NbMoW2 (Imm2) was studied in r2SCAN meta-GGA, where its N(E) within ~0.4 eV of EF equals 0.420 states/eV per atom and its mixing enthalpy with respect to Immm NbMo3 and Immm NbW3 equals 12.32 meV per atom.

Ir4SbAs3S4 (R3) was studied in GGA-PBEsol, where its reciprocal of the direction-averaged inverse hole effective mass equals 0.507 m_0 and its mixing enthalpy with respect to P213 IrSbS and P213 IrAsS equals 24.04 meV per atom.

Within DFT-LDA, a Ni(Mn) center in MnAl (manganese aluminum) (Pm-3m) (1 in 16) is found to have a N(E) within ~0.4 eV of EF of 1.100 states/eV per atom, a spin polarization near the Fermi level of -60.31 %, a total magnetic moment per cell of 27.86 Bohr magnetons and a largest atomic spin magnetic moment of 2.242 Bohr magnetons.

Ca4Ag2ZnGa (R-3m) was studied in GGA-PBEsol, where its elastic stiffness c33 equals 85.78 GPa, its elastic stiffness c44 equals 21.86 GPa, its Hill-averaged Poisson ratio equals 0.248, its polycrystalline longitudinal elastic wave velocity vl equals 4.112 km s⁻¹, its transverse wave speed cT in a polycrystalline solid equals 2.381 km s⁻¹ and its θD^el equals 273.1 K.

Within r2SCAN meta-GGA, a neutral Hf(Au) center in HfNbAu (P4/nmm) (24-atom cell) is found to have a N(E) within ~0.4 eV of EF of 0.802 states/eV per atom.

Within r²SCAN+D4, a (100)-oriented surface of NaAuO2 (sodium aurate) (Cmcm) (3.6 Å film) is found to have a surface energy γ of 0.32 J/m2.

Within AM05, an Ag(Zn) center in La3Zn2Ga (P4/mmm) (1 in 8) (remark: doubtful: it includes the strain energy of another functional's geometry) is found to have an energy of substitution of 0.12 eV.

Within r2SCAN meta-GGA, an As(Sn) center (site 2 of 3) in Ca2RhIr3Sn4 (C222) (1 in 12) is found to have a lattice parameter a of 6.275 Å, a b-axis length of 6.266 Å, a c of 10.78 Å, an average nearest-neighbor distance at the 4-coordinate dopant site of 2.476 Å and a volumetric strain based on volume per atom of -1.140 %.

Within r2SCAN meta-GGA, Ag3PdAu2Sn8 (Pm) is found to have a formation energy of -0.06 eV atom⁻¹.

Au3Ag3In2 (Pmmm) was studied in HISS, where its calculated energy gap equals 0.00 eV.

Within r2SCAN meta-GGA, a B(N) center (next to 3 Mo and 3 Zr) in ZrMoN2 (Pnma) (1 in 16) is found to have a lattice parameter a of 5.542 Å, a b-axis length of 3.075 Å, a c of 10.44 Å, an average nearest-neighbor distance at the 6-coordinate dopant site of 2.249 Å and a volumetric strain based on volume per atom of 0.963 %.

The (100) surface of LaCoSb2 (P4/nmm) (6.5 Å film) was studied in HSE06 hybrid DFT (remark: doubtful), where its N(E) within ~0.2 eV of EF equals 0.228 states/eV per atom and its spin polarization near the Fermi level equals -6.75 %.

A Ge(Co) center in alpha-cobalt (P63/mmc) (1 in 36) was studied in r2SCAN meta-GGA, where its lattice parameter a equals 2.477 Å, its c equals 4.026 Å, its average nearest-neighbor distance at the 12-coordinate dopant site equals 2.511 Å and its volumetric strain based on volume per atom equals 1.087 %.

Within r2SCAN meta-GGA, a (010)-oriented surface of Rh2S3 (rhodium sesquisulfide) (Pbcn) (8.9 Å film) is found to have a surface energy γ of 1.25 J/m2.

Within GGA-PBEsol, a (100)-oriented surface of Ba2CoB2O6 (C2/m) (12.5 Å film) (remark: not the ground state) is found to have a surface energy γ of 0.65 J/m2.

Within GGA-PBEsol, a neutral Pt vacancy in MnFe2PtNi2 (Pmmm) (36-atom cell, from the pure elements) is found to have a defect formation enthalpy ΔHf of 2.55 eV.